Calculations on a surface As atom (bonded to 3 Ga, and to Ga of the adsorbate; 0.1 Å below the adsorbate-free surface's top heavy atom) beside intact adsorbed GaMe3 on clean GaAs(110) surface (coverage 0.74 per nm²) with r2SCAN on r2SCAN+rVV10 geometries (remark: at best metastable, as a reacted form is lower) yield a net Bader charge of the arsenic atom in the ground state of -0.71 e and a Bader atomic charge q(As) in the core-hole final state, hole charge counted of -0.75 e.